{"compound": "TaMoS3Te", "space_group": "Imm2, orthorhombic", "method": "optB88-vdW", "density of states within about 0.4 eV of the Fermi level [states/eV per atom]": 0.332}
{"compound": "RuCoAl2 intermetallic", "space_group": "Pmm2, orthorhombic", "method": "LDA", "density of states within about 0.4 eV of the Fermi level [states/eV per atom]": 0.638}
{"compound": "CaMg2Cu2 intermetallic", "space_group": "I4/mmm, tetragonal", "system": "Co dopant on a Cu site, 1 in 10", "method": "HSE06", "density of states within about 0.4 eV of the Fermi level [states/eV per atom]": 0.392}
{"compound": "AlB2-type ScB2", "space_group": "P6/mmm, hexagonal", "system": "Ru dopant on a Sc site, 1 in 8", "method": "r2SCAN+D3(BJ)-ATM", "density of states within about 0.4 eV of the Fermi level [states/eV per atom]": 0.194}